Simulation summary

1. HfSc2H6 (P-3m1): r2SCAN+D4 volume 8.7 A^3/atom
2. TiAl2MgO6 (R3), temperature: 300: Boltzmann equation in r2SCAN+U orientation-averaged phonon thermal conductivity at T = 300 K from r²SCAN+U Boltzmann transport calculations 14.63 W/m-K, minimum over directions of the lattice thermal conductivity κl at 300 K from Boltzmann transport using r2SCAN with a Hubbard U correction 14.25 W/m-K, ratio of maximum to minimum directional lattice thermal conductivity at 300 K from the Boltzmann transport equation with r2SCAN+U 1.08, mean relative phonon linewidth at 300 K (BTE, r2SCAN+U) 1.28 %, wave-like tunneling fraction of the lattice thermal conductivity at 300 K from the Boltzmann transport equation with r2SCAN+U 3.48 %
3. HgAs2O6 (P-31m), temperature: 300, grain: 50, mass of: Hg, mass: 24.0: Boltzmann equation in PET-MAD, on a structure that the potential relaxed and DFT didn't, with Hg's mass set to 24 orientationally averaged lattice thermal conductivity κ_lat with boundary scattering in 50 nm grains and one element's mass modified (ML potential, BTE, T = 300 K) 8.10 W/m-K
4. (131)-oriented Mo2Nb4C5 surface (C2/m): DFT-r2SCAN E_vac − EF 3.82 eV
5. GaSbSe3 (R3m): r2SCAN+rVV10 G 17 GPa, modulus of elasticity 43 GPa
6. Bi2Sb2Te3 (R-3m): r2SCAN+D4 bulk modulus B0 31 GPa
7. (012)-oriented SiO2 surface (P212121): DFT-r2SCAN surface energy 2.24 J/m^2; vs measured: SiO2 (amorphous): mean surface energy = 0.259 J/m² (296 K, surface enthalpy, dried precipitated silica gel, heat of solution calorimetry)
8. Sn2FeSbO8 (P2): Boltzmann equation in the hybrid HSE06 (remark: without scattering by spins) max/min LTC anisotropy at 300 K (DFT-HSE06 + BTE) 1.27, min. principal κL (300 K, BTE, HSE06) 15.86 W/m-K, average lattice thermal conductivity at 300 K (HSE06) 18.4 W/m-K
9. CdSiSb2 (I-42d), temperature: 300: DFT-r2SCAN κL along the highest-κ direction at 300 K (r2SCAN, BTE) 6.40 W/m-K, Tr(κL)/3 of the isotopically pure material at 300 K (BTE, r2SCAN functional) 6.31 W/m-K, four-phonon contribution to the total scattering rate of heat-carrying phonons at 300 K (BTE, r2SCAN) 17.7 %, r2SCAN BTE mean free path Λ50 at 50% thermal conductivity accumulation at 300 K 190.1 nm, lattice thermal conductivity along the a axis at 300 K from the Boltzmann transport equation with r2SCAN 6.40 W/m-K, b-axis lattice thermal conductivity at 300 K from the Boltzmann transport equation with r2SCAN 6.40 W/m-K
10. FePt3Be2 (P4/mmm): DFT-r2SCAN magnetic moment per atom 0.60 Bohr magnetons per atom
11. CdGaAlSiAs4 (Pc), (230) surface: DFT-r2SCAN surface energy 0.62 J/m^2
12. Ca3La4Si4S5 (R-3m): DFT-r2SCAN bulk modulus B0 72 GPa